Computed values

With r²SCAN+rVV10, we obtain for a full inhibitor layer of hexamethyldisilazane (bound by SiMe3(NHSiMe3) → Si2C6H18N* + ½ H2) on bare W(110) (1.48 nm² cell, 2.0 molecules per nm²) (remark: a molecule has in effect broken) an average C-W bond length to the surface of 2.29 Å, an average Si-W bond length to the surface of 2.89 Å, an average N-W bond length to the surface of 2.43 Å, a mean q_B of the largest adsorbed fragment of each molecule of -0.89 e and a supercell dipole moment change from the uninhibited surface, positive when the positive end points to the vacuum of 1.63 e Å.